Computed values

r2SCAN ΔSCF on r2SCAN+rVV10 geometries gives a surface Ge atom (bonded to 3 Ge, and to Ti of the adsorbate; 0.4 Å below the adsorbate-free surface's top heavy atom) beside intact adsorbed TiCl4 on pristine p(2×2)-reconstructed Ge(100) with buckled dimers (coverage 0.78 per nm²) (remark: its lab check passed, but had no case like this; a 3p hole stands in for the 3d one) a core-level Ge 3d5/2 binding energy (from the vacuum level of the adsorbate-free surface, calibrated to one measured line) of 33.56 eV, a core-level Ge 3d5/2 binding-energy shift (relative to the substrate's own line) of -0.24 eV, an initial-state part of the Ge 3d5/2 shift (relative to the substrate's own line) of -0.21 eV and a final-state (screening) part of the Ge 3d5/2 shift (relative to the substrate's own line) of -0.03 eV.